DFT results

1. bare NiO(100), etch step SF6(g) → 2 F (each on 1 Ni) + SF4 (on 1 Ni), where the SF4 is held only through its F, with no bond from its S to the surface (SF6 breaking its S-F bond), 1.38 nm² cell: HSE06-D3(BJ)//r2SCAN+rVV10 (remark: not checked against measurements; its electronic state is in doubt; no Hubbard U) adsorption energy before reaction (negative if bound) -0.28 eV, reaction energy (from the separated reactants to the product) 1.03 eV
2. H$_2$O(ads) → OH(ads) + H(ads) on Mo(321) at a C$_6$H$_6$ precoverage of 1.2 nm⁻², 1.67 nm² cell: RPBE//rev-vdW-DF2 (remark: the clean surface's cell may differ in width) energy of the transition state less that on the clean surface, both relative to the gas 0.06 eV